Calculated properties

compound; symmetry; system; functional; remark; result
CsKBi3; Fmmm; -; DFT (LDA); -; DOS within ~0.2 eV of EF 0.303 states/eV per atom
triclinic C20H10N2; P-1; -; r2SCAN+D3(BJ); -; lowest zone-center optical phonon frequency (negative if imaginary) 36.54 cm-1
CIF3; Cmc21; +1.5% biaxial strain in the (010) plane; HSE06+D3; -; "longest C bond length in the first coordination shell 1.335 Å; out-of-plane strain ε⊥ for the (010) orientation -0.634 %"
MgHg3S4; R3m; -; hybrid DFT (HSE06); -; calculated energy gap 0.95 eV
tetragonal lanthanum lead oxide La4Pb2O; I4/mmm; -; MACE-MPA-0 (machine-learned potential); -; lowest zone-center optical phonon frequency (negative if imaginary) -61.22 cm-1
tetragonal Fe-Ga-In compound Fe5GaIn2; P4/mmm; under 20 GPa pressure; DFT (r2SCAN); -; magnetic moment per atom 1.50 Bohr magnetons per atom
Ba2Ir2Al7Sn; P2/m; -; hybrid DFT (HSE06); -; ΔEf -0.54 eV atom⁻¹
triclinic hafnium tantalum carbide Hf2Ta7C6; P1; -; PET-OMAD-S (machine-learned potential); -; "G_Hill 127.1 GPa; Hill Young's modulus EH 322.5 GPa; VRH Poisson's ratio 0.269; longitudinal acoustic velocity (polycrystalline average) 5.253 km/s; shear sound speed (polycrystalline) 2.953 km/s; elastic Debye temperature θD 417.3 K"
FeIn5; I4/mcm; -; DFT (r2SCAN); -; "elastic constant C13 34.09 GPa; elastic constant C33 97.21 GPa; elastic constant C44 19.05 GPa; highest spin moment of any atom 2.702 μB; VRH Poisson's ratio 0.306; longitudinal acoustic velocity (polycrystalline average) 3.230 km/s"
monoclinic TeAsBr; C2/m; -; CAM-B3LYP; doubtful: the k-mesh, or the interpolation on it, may be too coarse; calculated energy gap 3.41 eV
rhombohedral lithium copper bromide Li4CuBr5; R3m; uniaxially strained by +2% along [11-20]; hybrid DFT (HSE06); -; atomic volume 24.8 Å^3/atom
PrFe2C2; I4/mmm; -; PET-OMat-S (machine-learned potential); -; "elastic constant C44 57.96 GPa; VRH Poisson's ratio 0.272; longitudinal acoustic velocity (polycrystalline average) 5.896 km/s; shear sound speed (polycrystalline) 3.299 km/s; elastic Debye temperature θD 474.8 K"
orthorhombic niobium cobalt germanide NbCoGe; Pnma; under uniaxial strain of +2.25% in the [001] direction, other dimensions fixed; DFT (PBEsol); -; "DOS within ~0.4 eV of EF 0.646 states/eV per atom; strain-induced change in total energy 7.237 meV atom⁻¹; σ (uniaxial, tension positive) 7.511 GPa"
Ga2AlB2As5; Cm; +1% biaxial strain in the (010) plane; DFT (r2SCAN); -; "directionally averaged hole effective mass (harmonic mean) 0.204 m₀; strain-induced change in total energy 2.665 meV atom⁻¹; direction-averaged in-plane stress σip (positive for tension) 2.221 GPa"
rhombohedral Hf-Fe-Sn compound Hf3Fe4Sn; R-3m; -; hybrid DFT (HSE06); -; "calculated minimum direct band gap 1.447 eV; directionally averaged hole effective mass (harmonic mean) 0.409 m₀"
m-zirconium oxide; -; +4.5% shear, axes [100] and [010]; DFT (r2SCAN); doubtful; directionally averaged hole effective mass (harmonic mean) 2.711 m₀